First-principles data

Ca₂MnI₆, Cu substitutional on Mn (CuMn) in a sheet, 1 in every 4 substituted
functional: DFT-r2SCAN
unit-cell edge length a: 7.609 Å
vertical distance between the top and bottom atoms: 3.451 Å
mean dopant-site bond length (CN = 6): 2.861 Å
areal strain based on area per atom: -0.425 %

ZrSnS₃Se (space group P1, no. 1), In substitutional on Sn (InSn) (5-fold site), 1 in every 4 substituted
functional: r2SCAN+rVV10
unit-cell edge length a: 3.678 Å
lattice parameter b: 6.510 Å
unit-cell parameter c: 12.45 Å
mean dopant-site bond length (CN = 5): 2.661 Å
change in average atomic volume: -0.668 %

Sn₅BiSe₆ (space group C2/m, no. 12)
functional: DFT-r2SCAN
unit-cell edge length a: 7.207 Å
lattice parameter b: 12.70 Å
unit-cell parameter c: 7.644 Å
mass density: 6.421 g/cm³
average nearest-neighbor distance ⟨dNN⟩: 2.985 Å
conventional unit cell angle β: 109.3 °

PbCd3Se2Te2 (space group Cm), P substituting for Se (4-fold site), 1 in 8
functional: DFT-r2SCAN
unit-cell edge length a: 16.61 Å
lattice parameter b: 4.482 Å
unit-cell parameter c: 7.730 Å
mean dopant-site bond length (CN = 4): 2.568 Å
change in average atomic volume: -0.017 %

paramelaconite (Cu₄O₃), Li substitutional on Cu (LiCu) (4-fold site), 1 in every 16 substituted
functional: DFT-r2SCAN
unit-cell edge length a: 5.786 Å
unit-cell parameter c: 9.804 Å
mean dopant-site bond length (CN = 4): 1.970 Å
change in average atomic volume: -1.033 %

Ca₅Au₂Sn (space group Fmmm, no. 69)
functional: DFT-r2SCAN
unit-cell edge length a: 11.25 Å
lattice parameter b: 11.25 Å
unit-cell parameter c: 14.75 Å

Ba₂MgGa₇ (space group P-4m2, no. 115), Sn substitutional on Mg (SnMg), 1 in every 4 substituted
functional: DFT-r2SCAN
unit-cell edge length a: 4.579 Å
unit-cell parameter c: 11.02 Å
mean dopant-site bond length (CN = 4): 2.778 Å
change in average atomic volume: 0.600 %

η2-AlCu (space group C2/m, no. 12), Ge substitutional on Cu (GeCu) (site 3 of 3), 1 in every 15 substituted
functional: DFT-r2SCAN
unit-cell edge length a: 12.06 Å
lattice parameter b: 4.077 Å
unit-cell parameter c: 6.956 Å
mean dopant-site bond length (CN = 11): 2.675 Å
change in average atomic volume: 1.923 %

Sr₂MgZn₄Si₃ (space group P-4m2, no. 115)
functional: DFT-r2SCAN
unit-cell edge length a: 4.257 Å
unit-cell parameter c: 10.89 Å

Mg₄IrNiIn₂ (space group P-6m2, no. 187), Al substitutional on Mg (AlMg) (next to 3 In, 3 Ir, 4 Mg and 1 Ni), Al doping level: 6.25%
functional: DFT-r2SCAN
unit-cell edge length a: 4.549 Å
unit-cell parameter c: 8.353 Å
mean dopant-site bond length (CN = 11): 2.849 Å
change in average atomic volume: -0.773 %

PtPd₂Al (space group I4/mcm, no. 140), Ag substitutional on Pt (AgPt), 1 in every 8 substituted
functional: DFT-r2SCAN
unit-cell edge length a: 5.405 Å
unit-cell parameter c: 8.021 Å
mean dopant-site bond length (CN = 12): 2.788 Å
change in average atomic volume: 0.562 %

Hf₂Pt₃Ni₃ (space group P6₃/mmc, no. 194), Ti substitutional on Hf (TiHf) (site 2 of 2), 1 in every 12 substituted
functional: DFT-r2SCAN
unit-cell edge length a: 5.510 Å
unit-cell parameter c: 8.807 Å
mean dopant-site bond length (CN = 12): 2.698 Å
change in average atomic volume: -0.632 %

alpha-BaHfP₂O₈, S substitutional on O (SO) (site 3 of 3), 1 in every 32 substituted
functional: DFT-HSE06
unit-cell edge length a: 8.661 Å
lattice parameter b: 5.345 Å
unit-cell parameter c: 7.995 Å
mean separation between the doped site and its nearest neighbour (NN): 2.034 Å
change in average atomic volume: 2.071 %

Cd5Zn2Se7 (space group R3m)
functional: DFT-HSE06
unit-cell edge length a: 7.359 Å
lattice parameter b: 4.249 Å
unit-cell parameter c: 24.56 Å

ordered LaP₀.₈Sb₀.₂ (space group C2/m, no. 12)
functional: DFT-r2SCAN
unit-cell edge length a: 14.47 Å
lattice parameter b: 4.353 Å
unit-cell parameter c: 10.71 Å
mass density: 5.319 g/cm³
average nearest-neighbor distance ⟨dNN⟩: 3.026 Å
conventional unit cell angle β: 119.5 °

Pt₃Ni₃Ge₄ (space group Amm2, no. 38)
functional: DFT-r2SCAN
unit-cell edge length a: 7.328 Å
lattice parameter b: 3.361 Å
unit-cell parameter c: 11.76 Å

ordered Ge₀.₇₅Si₀.₂₅Bi₃Te₅ (space group P31m, no. 157)
functional: r2SCAN+rVV10
unit-cell edge length a: 7.514 Å
unit-cell parameter c: 23.94 Å

KRhSe2 (space group R-3m), Ba substituting for K, 25% Ba
functional: DFT-r2SCAN
unit-cell edge length a: 3.931 Å
unit-cell parameter c: 20.69 Å
mean dopant-site bond length (CN = 6): 3.210 Å

In₇P₂Sb₅ (space group P1, no. 1)
functional: DFT-r2SCAN
unit-cell edge length a: 4.505 Å
lattice parameter b: 7.799 Å
unit-cell parameter c: 13.48 Å

TiTaCo₂Al₂ (space group Pm, no. 6)
functional: DFT-r2SCAN
unit-cell edge length a: 2.925 Å
lattice parameter b: 4.255 Å
unit-cell parameter c: 6.798 Å
mass density: 8.053 g/cm³
average nearest-neighbor distance ⟨dNN⟩: 2.482 Å
avg. distance from Ta to its 12 NNs: 2.783 Å

HfSnS2Te2 (space group Cm), As substituting for Te (site 3 of 3), 1 in 12
functional: DFT-r2SCAN
unit-cell edge length a: 13.85 Å
lattice parameter b: 7.455 Å
unit-cell parameter c: 8.013 Å
mean dopant-site bond length (CN = 3): 2.718 Å
change in average atomic volume: -0.085 %

fergusonite lutetium niobate, La substitutional on Lu (LaLu), 1 in every 4 substituted
functional: DFT-r2SCAN
unit-cell edge length a: 7.142 Å
lattice parameter b: 10.99 Å
unit-cell parameter c: 5.114 Å
mean dopant-site bond length (CN = 8): 2.454 Å
change in average atomic volume: 4.217 %

Sc₃Se₂ (space group Pnma, no. 62), W substitutional on Sc (WSc) (site 2 of 3), 1 in every 24 substituted
functional: DFT-r2SCAN
unit-cell edge length a: 10.45 Å
lattice parameter b: 3.678 Å
unit-cell parameter c: 10.31 Å
mean dopant-site bond length (CN = 4): 2.748 Å
change in average atomic volume: -0.857 %

IrCo₂Ga (space group F-43m, no. 216), Mn substitutional on Co (MnCo) (next to 4 Co and 4 Ir), Mn doping level: 25%
functional: DFT-PBEsol
unit-cell edge length a: 5.833 Å
mean dopant-site bond length (CN = 8): 2.538 Å
change in average atomic volume: 1.356 %

Sr2AuCu (space group P21/m)
functional: DFT-r2SCAN
unit-cell edge length a: 6.181 Å
lattice parameter b: 4.516 Å
unit-cell parameter c: 8.799 Å

γ-yttrium disilicate (space group P2₁/c, no. 14), In substitutional on Si (InSi), 1 in every 8 substituted
functional: DFT-r2SCAN
unit-cell edge length a: 4.797 Å
lattice parameter b: 10.95 Å
unit-cell parameter c: 5.638 Å
mean dopant-site bond length (CN = 4): 2.025 Å
change in average atomic volume: 3.736 %

Sc5SbBi4 (space group Immm)
functional: DFT-r2SCAN
unit-cell edge length a: 4.230 Å
lattice parameter b: 5.985 Å
unit-cell parameter c: 21.17 Å

In₂GeSiO₇ (space group Cm, no. 8)
functional: DFT-HSE06
unit-cell edge length a: 6.640 Å
lattice parameter b: 8.750 Å
unit-cell parameter c: 4.835 Å

Fe2Pd3Ni3 (space group Pmmm), Pt substituting for Ni (site 2 of 3), 1 in 12
functional: DFT-r2SCAN
unit-cell edge length a: 3.690 Å
lattice parameter b: 3.734 Å
unit-cell parameter c: 7.474 Å
mean dopant-site bond length (CN = 12): 2.644 Å
change in average atomic volume: 1.401 %

Fe3O4 (space group Amm2), B substituting for O (site 2 of 3), 1 in 24
functional: DFT-r2SCAN
unit-cell edge length a: 9.878 Å
lattice parameter b: 2.789 Å
unit-cell parameter c: 9.783 Å
mean dopant-site bond length (CN = 4): 2.024 Å
change in average atomic volume: 0.158 %

Ga₇P₃As₃Sb (space group Cm, no. 8)
functional: DFT-r2SCAN
unit-cell edge length a: 6.905 Å
lattice parameter b: 3.989 Å
unit-cell parameter c: 22.95 Å

Sc₃Co₂Pd (space group P4/mmm, no. 123)
functional: DFT-r2SCAN
unit-cell edge length a: 3.196 Å
unit-cell parameter c: 9.594 Å